r²SCAN predicts that Nb substituting for Cu in CuPN2 (space group I-42d) (1 in 10) has a substitution energy of 3.03 eV.
LDA predicts that Hf3Zr4CN6 (space group P1) has a density of states within about 0.4 eV of the Fermi level of 0.298 states/eV per atom.
rMS-RPBEl predicts that In3Se2S2 (space group Imma) has a volume of 26.6 Å³/atom.
SevenNet-0 (machine-learned potential) gives TlNbOF4 (space group C2) a volume of 21.7 Å³/atom.
r²SCAN gives a (100)-oriented film of Rh2Ge (film thickness ~11 Å) a density of states within about 0.2 eV of the Fermi level of 0.808 states/eV per atom.
SevenNet-0 (machine-learned potential) predicts that Zr3MoZn2 (space group Cmmm) has a formation energy of -0.21 eV/atom.
GGA-PBEsol gives ordered Hf0.5Zr0.5Ta0.5Nb0.5Sn (space group C2) a bulk modulus of 139 GPa.
MACE-MPA-0 (machine-learned potential) predicts that a neutral Ga_P center (site 7 of 7) in In3Ga4P7 (space group R3m) (42-atom supercell, referenced to the pure elements) has a formation energy of 1.03 eV.